1. rhombohedral perovskite GaLaO₃, ε_biax = -1.2% in the (0001) plane: r²SCAN lowest ω_opt(Γ) (< 0 if imaginary) -41.61 1/cm
2. monoclinic ordered Ga₀.₄Al₀.₆ (C2/m), ε_biax = -3.6% in the (001) plane: GGA-PBE electronic density of states near the Fermi level (within about 0.2 eV) 0.415 states/eV per atom, average of the two in-plane principal stresses (tension taken as positive) -2.310 GPa
3. tetragonal Co-Pt-Ni compound Co₃Pt₂Ni₃ (P-4m2), ε_biax = +0.8% in the (001) plane: EAM (force field) total energy per atom referenced to zero strain 0.705 meV/atom, average of the two in-plane principal stresses (tension taken as positive) 1.185 GPa
4. cubic KNaZn₂F₆ (potassium sodium zinc fluoride) (Fm-3m), +3% [001] uniaxial strain: PW91 V/N 13.7 Å^3/atom
5. tetragonal WO₃ (tungsten oxide) (P-42₁m), +1.5% [110] uniaxial strain: GGA-PBEsol total energy per atom referenced to zero strain 1.531 meV/atom, uniaxial normal stress (compression negative) 2.326 GPa
6. cubic La-Pd-Sn compound LaPdSn (F-43m): r²SCAN+rVV10 V/N 26.6 Å^3/atom
7. Mg3Zn4S2Se5 (R3m): r²SCAN theoretical smallest direct gap 2.002 eV
8. monoclinic Ge1 N4 Si2 (Pm), +3% (001) biaxial strain, out-of-plane dimension fixed: GFN1-xTB (tight binding) directionally averaged hole effective mass (harmonic mean) 1.934 mₑ, total energy per atom referenced to zero strain 23.68 meV/atom, average of the two in-plane principal stresses (tension taken as positive) 10.21 GPa
9. hexagonal ordered Mg₀.₅Zn₀.₅O (P-6m2): GGA-PBE CBM effective mass 0.24 mₑ
10. Ba2SrTi3O9 (Pm): GGA-PBEsol theoretical smallest direct gap 2.388 eV
11. WRuO4 (Cmmm), -1.5% biaxial strain in the (100) plane: GGA-PBE theoretical E_g 0.00 eV
12. L10 MnPd: PW91 net magnetization 0.00 μB/atom
13. orthorhombic SrSnO₃ (strontium tin oxide) (Imma): SevenNet-l3i5 (machine-learned potential) energy per atom referenced to the Pnma structure 5.55 meV/atom
14. Sr2HfZrO6 (P4/mbm): GGA-PBE V/N 14.1 Å^3/atom
15. trigonal ordered MoSe₁.₅Te₀.₅ (P3m1), -1% [11-20] uniaxial strain: LDA total energy per atom referenced to zero strain 1.136 meV/atom, uniaxial normal stress (compression negative) -1.760 GPa
16. β-NaS, ε_biax = -3% in the (11-20) plane: PBE+D3 (remark: doubtful) directionally averaged hole effective mass (harmonic mean) 0.889 mₑ